Calculated properties

r2SCAN+rVV10 run on AgCuSn2Te4 in Fmm2 finished: reflectance (450 nm) = 38 %, reflectance (550 nm) = 34 %, reflectance (633 nm) = 37 %, reflectance (650 nm) = 38 %
r2SCAN+rVV10 shifted to the HSE06 gap run on Hg₃SbBr₃ in Pm finished: refractive index at 589 nm (along b) = 2.54, refractive index at 589 nm (at 47° from a) = 2.92, refractive index at 589 nm (at 34° from c) = 3.08